DFT results

Crystal & Symmetry & Case & Method & Result \\
\hline
Hf2TaNbGe2 & Immm & +4.5% shear strain between [001] and [010] & r²SCAN+D3(BJ)-ATM+SOC & mean density of states in a window of roughly ±0.2 eV centred on E$_F$ 0.429 states/eV per atom; strain energy per atom 9.714 meV atom⁻¹; shear stress σ$_s$ 3.823 GPa \\
Mo$_2$RuRh$_3$Si$_2$ & I4mm, #107 & -2.4% uniaxial strain along [110], other dimensions held & r2SCAN & mean density of states in a window of roughly ±0.2 eV centred on E$_F$ 0.424 states/eV per atom; strain energy per atom 13.85 meV atom⁻¹; axial stress under uniaxial loading (tensile positive) -14.31 GPa \\